DFT results

Cu3 Ni2 Pt1 (Cm, monoclinic), (010) slab, 5.2 Å slab by hybrid DFT (HSE06) -> net magnetic moment μ 0.33 Bohr magnetons per atom
Gd1 Ge1 Sc1 (I4/mmm, tetragonal), (100) slab, 6.3 Å slab by DFT (PBEsol) -> theoretical band gap 0.00 eV